First-principles data

LaY6LuSi8 in Cm by rev-vdW-DF2 (remark: doubtful: it includes the strain energy of another functional's geometry) -> ΔH_mix relative to LaY3Si4 (Cm) and Y3LuSi4 (Cm) -3.196 meV atom⁻¹